| Crystal | System | Functional | Remark | Result |
|---|---|---|---|---|
| gas-phase reaction S(OH)2 → S(OH) + OH | - | a collision-limit estimate on ωB97M(2)//PBE0-D3(BJ) | not checked against measurements | log10 of an upper bound on the high-pressure rate constant in s⁻¹ (200 °C) -16.3; log10 of an upper bound on the high-pressure rate constant in s⁻¹ (300 °C) -10.3; log10 of an upper bound on the high-pressure rate constant in s⁻¹ (400 °C) -6.1 |
| gas-phase reaction Hf(GeH3)(NMe2)3 → Hf(NMe2)3 + GeH3 | - | a collision-limit estimate on r2SCAN-D4//PBE0-D3(BJ) | not checked against measurements | log10 of an upper bound on the high-pressure rate constant in s⁻¹ (200 °C) -13.1; log10 of an upper bound on the high-pressure rate constant in s⁻¹ (300 °C) -7.6; log10 of an upper bound on the high-pressure rate constant in s⁻¹ (400 °C) -3.7 |
| gas-phase reaction [Ge(NMe2)2]2 → 2 Ge(NMe2)2 | - | a collision-limit estimate on ωB97M(2)//PBE0-D3(BJ) | not checked against measurements; at the collision or kT/h limit | log10 of an upper bound on the high-pressure rate constant in s⁻¹ (400 °C) 13.1 |
| gas-phase reaction HfCp(OH)3 → HfCp(OH)2 + OH | - | a collision-limit estimate on ωB97M(2)//PBE0-D3(BJ) | not checked against measurements | log10 of an upper bound on the high-pressure rate constant in s⁻¹ (200 °C) -39.5; log10 of an upper bound on the high-pressure rate constant in s⁻¹ (300 °C) -29.6; log10 of an upper bound on the high-pressure rate constant in s⁻¹ (400 °C) -22.7 |
| gas-phase reaction [ZnCl(NEtMe)]2 → 2 ZnCl(NEtMe) | - | a collision-limit estimate on r2SCAN-D4//PBE0-D3(BJ) | not checked against measurements | log10 of an upper bound on the high-pressure rate constant in s⁻¹ (200 °C) 1.1; log10 of an upper bound on the high-pressure rate constant in s⁻¹ (300 °C) 4.5; log10 of an upper bound on the high-pressure rate constant in s⁻¹ (400 °C) 6.9 |
| gas-phase reaction SnMe3(OCH2CF3) → SnMe3 + OCH2CF3 | - | a collision-limit estimate on ωB97M-V//PBE0-D3(BJ) | not checked against measurements | log10 of an upper bound on the high-pressure rate constant in s⁻¹ (200 °C) -20.7; log10 of an upper bound on the high-pressure rate constant in s⁻¹ (300 °C) -13.6; log10 of an upper bound on the high-pressure rate constant in s⁻¹ (400 °C) -8.7 |
| gas-phase reaction GaCl2(NHEt) → GaCl2 + NHEt | - | a collision-limit estimate on PBE0-D3(BJ) | not checked against measurements | log10 of an upper bound on the high-pressure rate constant in s⁻¹ (200 °C) -16.2; log10 of an upper bound on the high-pressure rate constant in s⁻¹ (300 °C) -10.0; log10 of an upper bound on the high-pressure rate constant in s⁻¹ (400 °C) -5.7 |
| the gas-phase reaction W(CO)5(PEt3) → W(CO)5 + PEt3 | - | a collision-limit estimate on ωB97M(2)//PBE0-D3(BJ) | not checked against measurements | log10 of an upper bound on the high-pressure rate constant in s⁻¹ (200 °C) -7.1; log10 of an upper bound on the high-pressure rate constant in s⁻¹ (300 °C) -2.4; log10 of an upper bound on the high-pressure rate constant in s⁻¹ (400 °C) 0.9 |
| gas-phase reaction HfF2Cl2 → HfF2Cl + Cl | - | a collision-limit estimate on CCSD(T)//PBE0-D3(BJ) | not checked against measurements | log10 of an upper bound on the high-pressure rate constant in s⁻¹ (200 °C) -38.9; log10 of an upper bound on the high-pressure rate constant in s⁻¹ (300 °C) -29.2; log10 of an upper bound on the high-pressure rate constant in s⁻¹ (400 °C) -22.4 |
| the gas-phase reaction InMe2(OSiH3) → InMe(OSiH3) + Me | - | a collision-limit estimate on r2SCAN-D4//PBE0-D3(BJ) | not checked against measurements | log10 of an upper bound on the high-pressure rate constant in s⁻¹ (200 °C) -7.7; log10 of an upper bound on the high-pressure rate constant in s⁻¹ (300 °C) -3.2; log10 of an upper bound on the high-pressure rate constant in s⁻¹ (400 °C) -0.1 |
| gas-phase reaction Al(nacnac)3 → Al(nacnac)2 + nacnac | nacnac: N,N'-dimethyl-2,4-pentanediiminato | a collision-limit estimate on PBE0-D3(BJ) | not checked against measurements | log10 of an upper bound on the high-pressure rate constant in s⁻¹ (200 °C) -9.0; log10 of an upper bound on the high-pressure rate constant in s⁻¹ (300 °C) -3.4; log10 of an upper bound on the high-pressure rate constant in s⁻¹ (400 °C) 0.6 |
| gas-phase reaction TaF4(NHMe) → TaF4 + NHMe | - | a collision-limit estimate on PBE0-D3(BJ) | not checked against measurements | log10 of an upper bound on the high-pressure rate constant in s⁻¹ (200 °C) -21.9; log10 of an upper bound on the high-pressure rate constant in s⁻¹ (300 °C) -14.7; log10 of an upper bound on the high-pressure rate constant in s⁻¹ (400 °C) -9.7 |